Calculated properties

With rev-vdW-DF2//r2SCAN+rVV10, we obtain for the reaction O-H* + HfCl4 → O-HfCl3* + HCl at a full inhibitor layer of benzoic acid (bound by PhCOOH + OH* → C7H5O2* + H2O; 5.0 per nm²), less one molecule per cell, on a-HfO₂ (6.7 OH/nm²) (1.19 nm² cell) (remark: not checked against measurements; a surface atom is drawn up, over an unknown barrier; one patch of a glass that a learned potential made; the inhibitors move aside, over an unknown barrier) a reaction energy from the separated reactants to the separated products of 0.59 eV.

With optB88-vdW//r2SCAN+rVV10, we obtain for the reaction O-H* + MoCl5 → O-MoCl4* + HCl at a full inhibitor layer of (dimethylamino)dimethyl(3,3,3-trifluoropropyl)silane (bound by SiMe2(C2H4CF3)(NMe2) + H* → SiC5H10F3* + C2H7N; 2.1 per nm²) on amorphous SiO2 with 4.1 OH per nm² (1.45 nm² cell) (remark: not checked against measurements; an unconfirmed saddle; one patch of a glass that a learned potential made; the slab has a lower form) an E_TS relative to the separated reactants of 0.38 eV, a barrier height measured from the adsorbed state of 1.19 eV and a change in transition-state energy due to the inhibitor (inhibited − uninhibited, most favorable site on each) of 1.00 eV.

With transition-state theory on optB88-vdW//r2SCAN+rVV10, we obtain for MoCl5 adsorbed on a full inhibitor layer of acetone (bound by acetone → C3H5O* + ½ H2; 3.4 per nm²), less one molecule per cell, on bare TiN(100) (1.78 nm² cell) (remark: not checked against measurements; with estimated vibrations) an activation energy of non-dissociative desorption at 400 °C (Arrhenius) of 3.71 eV, a log10 of the rate constant for non-dissociative desorption in s⁻¹ at 250 °C of -16.5, a log10 of the rate constant for non-dissociative desorption in s⁻¹ at 400 °C of -8.5 and a log10 of the rate constant for non-dissociative desorption in s⁻¹ at 550 °C of -3.5.